reaction Ni(CH3CH(CH2)CH3)Cl* → NiCl* + CH3CH(CH2)CH3* on Al/Ni-terminated NiAl(110) | RPBE//rev-vdW-DF2 (remark: this method puts whole depositions too far uphill) | energy of reaction with all species adsorbed separately: 0.50 eV
the reaction SiI3N(C(CH3)(NCH3))(CH3)* → SiI2N(C(CH3)(NCH3))(CH3)* + I* on Si-terminated CoSi2(111) | optB88-vdW//rev-vdW-DF2 (remark: not checked against measurements; a lower, chelated state may have been missed) | energy of reaction with all species adsorbed separately: -2.10 eV
hydrogenated amorphous SiC with 42 atomic percent hydrogen (simulated as Si40C44H60), reaction Si-H + NH3 → Si-NH2 + H2 of one molecule with one Si-H bond, local environment of one 1.49 Å bond selected for an energetically low transition state: target Si linked to 1 H and 3 C, outgoing H to 1 Si | r2SCAN+rVV10 (remark: this method missed its lab check on reaction energies; the glass is a bond-switching model) | E(reacted glass) + E(gas-phase by-product) − E(pristine glass) − E(gas-phase reactant): -0.46 eV
clean molybdenum (110) surface, reaction RuCpEt(CO)2 → Ru(C5H5)(CO)2* + Et* (RuCpEt(CO)2 = dicarbonyl(cyclopentadienyl)(ethyl)ruthenium), 1.12 nm² supercell | r2SCAN+rVV10 (remark: not checked against measurements) | reaction energy from the separated reactants to the adsorbed products, with the surface annealed: -5.54 eV